Simulation summary

PBE run on Pt4Se3S3Te2, sheet (remark: doubtful) finished: ionization potential = 4.81 eV
PBE+D3 run on ordered Hg0.5Zn0.5Cl2, two-dimensional crystal, in-plane uniaxial ε = +3%, ⊥ shortest lattice translation finished: ionization potential = 7.62 eV